Simulation summary

We ran GGA-PBEsol on P replacing O (site 1 of 3) in LaMoO4F (lanthanum fluoride molybdate) [C2/m, no. 12] (1 out of 16) and found that its net spin moment of the cell is 1 μB and its largest spin moment on one atom is 0.328 μB.
When Sn replacing P in RbPS3 [Immm, no. 71] (1 out of 8) is calculated with PBE0 (remark: doubtful), the net spin moment of the cell is 1 μB.
We ran HSE on Bi replacing vanadium in a sheet of TiV2Se6 (1 out of 6) and found that its net spin moment of the cell is 7.428 μB and its largest spin moment on one atom is 1.816 μB.
When Bi replacing Se in Hg2Zn2S3Se [Cm, no. 8] (1 out of 4) is calculated with r²SCAN (remark: doubtful: the moment doesn't fit the electron count, so bands are partly filled on this k-mesh), the net spin moment of the cell is 0.778 μB and the largest spin moment on one atom is 0.188 μB.
When Mn replacing Ta in TaS2 (tantalum disulfide) [R-3m, no. 166] (1 out of 8) is calculated with r²SCAN (remark: doubtful), the net spin moment of the cell is 4.502 μB.
We ran r²SCAN on Zr replacing In in indium vanadate-V (1 out of 4) and found that its net spin moment of the cell is 1 μB and its largest spin moment on one atom is 0.711 μB.
When a neutral Se vacancy (site 1 of 4) in RbCrSnSe4 [Pm] (28-atom cell) is calculated with r2SCAN+rVV10 (remark: doubtful: the moment doesn't fit the electron count, so bands are partly filled on this k-mesh), the net spin moment of the cell is 10.5 μB and the largest spin moment on one atom is 3.138 μB.
When Y replacing La in La2Ru3Co [R-3m, no. 166] (1 out of 8) is calculated with GGA-PBEsol (remark: doubtful), the net spin moment of the cell is 2.78 μB.
When a neutral Sr vacancy in SrZnOTe [P6_3mc, no. 186] (32-atom supercell) is calculated with PBEsol+U (remark: doubtful), the net spin moment of the cell is 0.222 μB and the largest spin moment on one atom is 0.033 μB.
We ran optB88-vdW on Cl replacing S in MgCu2SiSSe3 [Cm, no. 8] (1 out of 4) and found that its net spin moment of the cell is 1 μB and its largest spin moment on one atom is 0.413 μB.
We ran r2SCAN+rVV10 on Rh substituting for Ga in hexagonal YGaO3 [P63cm] (1 in 6) and found that its net spin moment of the cell is 2 μB and its largest spin moment on one atom is 1.141 μB.
We ran HSE on a neutral O vacancy (next to 3 Fe and 1 Mn) in CuMnFe4O8 [F-43m, no. 216] (28-atom supercell) and found that its net spin moment of the cell is 50 μB and its largest spin moment on one atom is 4.278 μB.
We ran WC on Ru replacing Fe in FeF3 (iron(III) fluoride) [I4_1/amd, no. 141] (1 out of 8) (remark: doubtful: the moment doesn't fit the electron count, so bands are partly filled on this k-mesh) and found that its net spin moment of the cell is 3.598 μB and its largest spin moment on one atom is 3.980 μB.
When a neutral Zn vacancy in ordered Mg0.25Zn0.75Se [P-43m, no. 215] (32-atom supercell) is calculated with TM (remark: doubtful: the moment doesn't fit the electron count, so bands are partly filled on this k-mesh), the net spin moment of the cell is 0.885 μB and the largest spin moment on one atom is 0.103 μB.
We ran GGA-PBEsol on Cd replacing Al in BaAlBO3F2 [P-62c, no. 190] (1 out of 6) and found that its net spin moment of the cell is 1 μB and its largest spin moment on one atom is 0.135 μB.
We ran LDA on Te replacing Cl in a sheet of HfS2Cl2 (1 out of 12) and found that its net spin moment of the cell is 1 μB and its largest spin moment on one atom is 0.658 μB.
When P replacing S (site 1 of 6) in ordered Cd0.875Zn0.125S [Amm2, no. 38] (1 out of 16) is calculated with LDA (remark: doubtful), the net spin moment of the cell is 0.325 μB and the largest spin moment on one atom is 0.181 μB.
We ran LDA on a neutral Ge vacancy (site 7 of 10) in Ge5Si2 [Cm, no. 8] (42-atom supercell) (remark: doubtful) and found that its net spin moment of the cell is 0.000 μB.
We ran HISS on Co replacing Pd in Pd2AgZn [Fm-3m, no. 225] (1 out of 16) (remark: doubtful) and found that its net spin moment of the cell is 2.923 μB.
When Fe replacing Ge in GeAs2Te4 [R-3m, no. 166] (25% Fe-doped) is calculated with rVV10, the net spin moment of the cell is 4 μB and the largest spin moment on one atom is 3.077 μB.
When a neutral Ga-on-As antisite (site 2 of 2) in Ga3Al3P4As2 [Cm] (36-atom cell) is calculated with LDA (remark: doubtful), the net spin moment of the cell is 0.179 μB and the largest spin moment on one atom is 0.059 μB.
When Co replacing Si in Ba3SiO5 (tribarium silicate) [I4/mcm, no. 140] (1 out of 4) is calculated with optPBE-vdW, the net spin moment of the cell is 4.999 μB and the largest spin moment on one atom is 2.916 μB.
We ran TASK on Ge replacing Sb (site 2 of 2) in ordered AlP0.5Sb0.5 [R3m, no. 160] (1 out of 8) (remark: doubtful: the moment doesn't fit the electron count, so bands are partly filled on this k-mesh) and found that its net spin moment of the cell is 0.573 μB and its largest spin moment on one atom is 0.083 μB.
When Ni replacing P in Zn2PN3 [Cmc2_1, no. 36] (25% Ni-doped) is calculated with r2SCAN-L, the net spin moment of the cell is 1 μB and the largest spin moment on one atom is 0.538 μB.
When Fe substituting for Ag in AgAlO2 [P63/mmc] (1 in 8) is calculated with PBEsol+U, the net spin moment of the cell is 3.042 μB and the largest spin moment on one atom is 3.267 μB.
We ran r²SCAN on a neutral P vacancy in LaCrP2O8 [P-3] (36-atom cell) and found that its net spin moment of the cell is 4 μB and its largest spin moment on one atom is 1.255 μB.
We ran BEEF-vdW on Co replacing Fe in Fe2GaSi [P4/mmm, no. 123] (1 out of 16) (remark: doubtful) and found that its net spin moment of the cell is 0.002 μB.
We ran LDA on a neutral Zn vacancy (site 2 of 2) in MgCdZn4O6 [P3] (36-atom cell) and found that its net spin moment of the cell is 1.907 μB and its largest spin moment on one atom is 0.176 μB.
We ran r²SCAN on a neutral O vacancy (site 5 of 5) in Ca2VMnO7 [Cm, no. 8] (33-atom supercell) and found that its net spin moment of the cell is 8 μB and its largest spin moment on one atom is 2.389 μB.
We ran HLE16 on O replacing Cl in Rb2MnCl6 [Fm-3m, no. 225] (1 out of 24) (remark: doubtful) and found that its net spin moment of the cell is 11 μB and its largest spin moment on one atom is 3.757 μB.
When Bi replacing Ge (site 3 of 3) in Ca5Ge3O11 [P-1, no. 2] (1 out of 6) is calculated with r²SCAN, the net spin moment of the cell is 1 μB and the largest spin moment on one atom is 0.343 μB.
We ran HLE16 on a neutral O vacancy (site 1 of 3) in Li2MnSiO4 [Pmn21] (32-atom cell) and found that its net spin moment of the cell is 20 μB and its largest spin moment on one atom is 4.634 μB.